Simulation summary

- PbF2 [Fm-3m]: DFT (r2SCAN) frequency of the lowest-lying optical mode 105 cm^-1, width of the negative-permittivity region between 30 and 330 cm⁻¹ 222 cm^-1
- Rb2HgSe2 [Pbam]: r2SCAN+rVV10 frequency of the lowest-lying optical mode 30 cm^-1, highest phonon frequency at Γ with the non-analytical term correction 270 cm^-1, total width of the hyperbolic bands 55 cm^-1